Calculations on a La_B center in c-BP (q = +1, S = 1/2, La relaxed off-site, no electron-phonon scattering, defect density 1e20 cm⁻³) with PBEsol (partly with r²SCAN force constants) + T-matrix and Boltzmann transport (remark: the same calculation in r2SCAN missed its lab check on dopants that give free carriers; leaves out scattering by the defect's spin or reorientation; rough, as its electronic state depends on the k-points; sensitive to a small gap between the defect's levels) yield a mean phonon-defect scattering rate τ⁻¹ at 1.5 THz from the mass perturbation V_M alone of 0.84 ns⁻¹, a mean phonon-defect scattering rate τ⁻¹ at 2 THz from the mass perturbation V_M alone of 3.5 ns⁻¹, a mean phonon-defect scattering rate τ⁻¹ at 3 THz from the mass perturbation V_M alone of 49 ns⁻¹, a mean phonon-defect scattering rate τ⁻¹ at 4 THz from the mass perturbation V_M alone of 620 ns⁻¹, a mean phonon-defect scattering rate τ⁻¹ at 6 THz from the mass perturbation V_M alone of 82 ns⁻¹ and a mean phonon-defect scattering rate τ⁻¹ at 8 THz from the mass perturbation V_M alone of 68 ns⁻¹.
Calculations on an adlayer of RuCp on Al/Ru-terminated RuAl(110) (1.01 nm² cell) with optB88-vdW//rev-vdW-DF2 (remark: not checked against measurements; a forced packing, past saturation) yield an integral formation energy per adsorbate at 4.9 nm⁻², Ru(s)/CH4(g)/H2(g) references of 5.96 eV.
Calculations on a Si atom (bonded to 2 H and 2 I) of intact adsorbed SiH2I2 on bare Co(0001) (coverage 1.19 per nm²) with RPBE ΔSCF on r²SCAN+rVV10 geometries (remark: its lab check passed, but had no case like this; at best metastable, as a reacted form is lower) yield a Si 2p3/2 core-level binding energy relative to E_F (calibrated against one experimental peak) of 100.61 eV.
Calculations on an O atom (bonded to 1 Ga and 2 Zn; 3.49 Å from the defect) at an O vacancy holding two H (charge 0; as two H on metals; the missing O was bonded to 1 Ga and 3 Zn; nearest metals Ga at 1.6 Å, Zn at 2.1 Å, Zn at 2.2 Å, Zn at 2.7 Å and Zn at 3.4 Å) in In-Ga-Zn oxide (amorphous, 1:3:6 metal atomic ratio) with r2SCAN (remark: such values missed their lab check; a learned potential made the glass; the sign means little, as η is near 1) yield an electric quadrupole coupling constant C_Q of the O-17 nucleus of -5.07 MHz and an asymmetry parameter η of the electric field gradient tensor of 0.98.
Calculations on interstitial O near the interface of amorphous ZrO2 on amorphous Al2O3 (0.2 Å into the amorphous Al2O3 from interface 2, bonded to 1 Al + 1 O + 2 Zr at charge 0, bonded to 2 Al + 1 Zr at charge -2) with r2SCAN (remark: one site in one model; a metastable level in HSE06; the defect moves or rebonds away from this site; not converged with the cell's size; its depth differs with its charge; the same calculation in HSE06 missed its lab check) yield an E(-1/-2) − E_V, with E_V of amorphous ZrO2 of 1.05 eV.
With RPBE//rev-vdW-DF2, we obtain for the reaction CN* → C* + N* on Al/Cu-terminated θ-CuAl2(101) (remark: not checked against measurements; the surface itself rearranges) a reaction energy E_rxn, non-interacting separate adsorbates of -0.15 eV.
Calculations on the intermediate in the aqueous cleavage of the Si-O bond of Si(OH)3-OH by acid hydrolysis with H3O⁺ (4 further explicit waters, etchant at 1 mol/L, associative path; at this point: adduct) with B3LYP-D4/C-PCM yield a length of the Si–O bond to the leaving group of 1.861 Å.
With LDA, we obtain for the polar orthorhombic Pca21 phase of ZrO2 in which aluminum replaces 12.5% of the cations, filling consecutive cation planes normal to c one at a time, and 3.12% of the oxygen atoms are removed for charge balance (supercell of Zr28Al4O62, σ_ij = 0 for all components) an orientationally averaged static dielectric constant, clamped cell of 26.4, a static dielectric constant along the long a axis at fixed strain of 20.6, a static dielectric constant along b at fixed strain of 27.8 and a static relative permittivity ε_r along the polar c-axis at constant strain of 30.8.
Calculations on the surface reaction Si3H8(a) → SiH3SiH2(a) + SiH3(a) on Si-terminated CoSi2(111) with Cl preadsorbed at 9.0 atoms nm⁻² (in-plane cell area 1.12 nm²) with optB88-vdW//rev-vdW-DF2 (remark: the same calculation in rev-vdW-DF2 missed its lab check on clean surfaces' barriers; the surface itself rearranges; may include a further rebuilding of the surface; only an estimate, as no saddle converged; it binds differently on the clean surface) yield a change in transition-state energy from the clean surface, with both energies relative to the gas of 1.93 eV.
With rev-vdW-DF2, we obtain for an ordered monolayer of the amine C18H39N (R-NH2 → RNH2*, R = octadecyl) on unmodified copper (110) (1-molecule cell, 3.72 molecules/nm²) (remark: this kind of calculation missed its lab check; such tilts were far too large) a chain tilt angle from the surface normal of 47 degrees.
With HSE06-D3(BJ) on r²SCAN+rVV10 geometries, we obtain for the AbA–BcB stacking of bilayer WSSe with its Se-W-S sheets in Se-to-Se contact (compressed along the stacking direction at 2 GPa, stacking written bottom first, anions in caps) (remark: not checked against measurements) an electrostatic potential of the top vacuum region relative to the bottom one of -55.6 mV.
Calculations on Pt on Nb's site in amorphous NbN (mean over sites) with RPBE on r²SCAN geometries (remark: not checked against measurements; a learned potential made the glass) yield a substitutional energy with respect to bulk platinum and bulk niobium of 2.04 eV.
Calculations on the reaction NH3(g) → NH2* + H* (dissociative adsorption; NH2 goes to the Ga atom and H to the N atom) at two bonded surface atoms (bare Ga and bare N) on clean GaN(10-10) under −1.5% biaxial strain (A = 1.28 nm² per surface cell) with HSE06-D3(BJ)//r²SCAN+rVV10 (remark: r2SCAN+rVV10 missed its lab check on barriers; a state may be no true minimum) yield a reverse activation energy of 1.22 eV.
With HSE06, we obtain for Al on Hf's site next to Al on Zr's site in HfZrO4 (space group Pc) (polar orthorhombic phase, Hf and Zr in alternate (001) planes, charge -1, spin 1/2, about C1 symmetry, nucleus: Hf with 7 O at 2.00 to 2.42 Å, 2.42 Å from the atom with the most spin) (remark: this charge is never the stable one; the isotropic part lacks core polarization) an A_iso(¹⁷⁷Hf) of -10.9 MHz and an axial part (A∥ − A_iso)/2 of the ¹⁷⁷Hf hyperfine tensor of -0.39 MHz.
With r2SCAN, we obtain for a Ga atom (bonded to 4 O; 3.24 Å from the defect) at an O vacancy with one H 2.2 Å away (charge -1; as H on metal; the missing O was bonded to 2 Ga and 1 Zn; the metals nearest to the vacant site are Ga at 1.2 Å, Zn at 1.9 Å, Ga at 2.4 Å, Ga at 2.7 Å and Zn at 3.1 Å) in amorphous Ga-Zn-O with Ga:Zn = 2:1 (remark: not checked against measurements; a learned potential made the glass; metals trap two of the electrons; without the cell's charged background, about 0.2 eV higher per unit of positive charge; with the core hole its sign may differ) a Ga 1s XPS binding energy shift (initial-state approximation) referenced to the mean of all Ga sites in the defect-free film of 0.17 eV and an initial-state ΔBE(Ga 1s) vs. the same atom without the defect of -0.41 eV.
With r2SCAN, we obtain for He_i migration in CoAl intermetallic (space group Pm-3m, cubic) (remark: not checked against measurements; run without spin, though r2SCAN would give the crystal moments; the barrier differs much at the rougher settings that chose the path) a 3D migration energy barrier E_m without zero-point correction of 0.28 eV and a migration energy for three-dimensional diffusion including zero-point energy of 0.27 eV.